First-principles data

1. pristine Al(111), adsorbed product of the step Et* → CH2=CH2* + H* (earlier: Et is adsorbed alone), coverage 0.91 per nm²: r2SCAN on r2SCAN+rVV10 geometries (remark: the product may have lower forms) surface work function in the presence of the adsorbate 4.11 eV